Calculated properties

When TiTaAl6 [Cmmm] (-3% biaxial strain in the (001) plane) is calculated with DFT (PBEsol), the N(E) within ~0.2 eV of EF is 0.304 states/eV per atom, the elastic strain energy is 31.43 meV atom⁻¹ and the avg. in-plane stress (+ = tension) is -11.34 GPa.
When D023 HfAl3 [I4/mmm] (-2% uniaxial strain along [001]) is calculated with DFT (LDA), the N(E) within ~0.2 eV of EF is 0.292 states/eV per atom.